[HSE06@PBE] GeMgO2 [Cmc21, No. 36]: theoretical minimum direct band gap = 3.415 eV
[r2SCAN+rVV10] MgS2Sn [P4mm, No. 99]: orientationally averaged effective hole mass (harmonic average) = 0.761 mₑ
[DFT (PBEsol)] La2Nb2O9 [C2/m, No. 12] (remark: doubtful: the gap is so narrow that the bands may be crossed or inverted): theoretical minimum direct band gap = 0.015 eV
[PET-OMAD-S (machine-learned potential)] AgB2NaSe4 [I422, No. 97]: mean atomic volume = 18.1 Å³ per atom